compound	symmetry	theory	remark	result
orthorhombic Sr2FeGe2O7	P2_12_12	r²SCAN+U	-	a-axis hole effective mass 46 mₑ
Cs2TlAl3F12	R-3m	DFT-r2SCAN	-	ΔHf -3.52 eV atom⁻¹
orthorhombic Mg5Pt2Bi2	Cmce	DFT-r2SCAN	-	bismuth electric field gradient (Vzz) -18.9 ×10²¹ V/m²; EFG asymmetry parameter η at the Bi site 0.70; absolute value of eQV_zz/h at the bismuth nucleus 193 MHz; highest Bi NQR frequency 30.8 MHz
Ti2CdC MAX phase	-	DFT-r2SCAN	-	shortest Ti–C distance 2.11 Å; shortest Ti–Cd distance 3.06 Å
orthorhombic CaEu2YbAs2O	Immm	DFT-r2SCAN	-	saturation magnetisation μ_0M_s 0.99 T; spin polarization at the Fermi level 94 %
trigonal Rb3Mg2SnBr9	P-3m1	r²SCAN+rVV10	-	ab-plane effective electron mass 0.31 mₑ; electron effective mass along c 0.45 mₑ
monoclinic NaVCl3	C2/c	r²SCAN+U	-	magnetic moment 0.00 μ_B/atom
monoclinic Tl3BiPu2Te6	C2/m	r²SCAN+rVV10	-	electron DOS effective mass 7.0 mₑ; effective density of states at the conduction band edge at room temperature 4.6e+20 per cm³; spacing of the two lowest conduction bands in the spin channel of the CBM 0.01 eV; hole effective mass mh* 0.69 mₑ; hole DOS mass mdh 0.65 mₑ; effective valence band density of states (300 K) 1.3e+19 per cm³
orthorhombic K2LiInP2	Cmce	DFT-r2SCAN	-	absolute value of eQV_zz/h at the indium nucleus 22.5 MHz; highest In NQR frequency 3.46 MHz
monoclinic Nd3Si2O8Cl	C2/c	DFT-HSE06	4f levels left out	calculated band gap Eg 6.85 eV
cubic TiCoRhGe	F-43m	DFT-r2SCAN	-	shortest Co–Ge distance 2.59 Å; shortest Ti–Co distance 2.59 Å; shortest Ti–Rh distance 2.59 Å
trigonal Cs3Tl(SeO3)2	P-3m1	r²SCAN shifted to the HSE06 gap	-	refractive index extrapolated to infinite wavelength 1.79; ion-clamped dielectric constant 3.22; index of refraction at 589 nm 1.84; optical anisotropy Δn in the long-wavelength limit 0.091; birefringence at a wavelength of 589 nm 0.101; Abbe number 25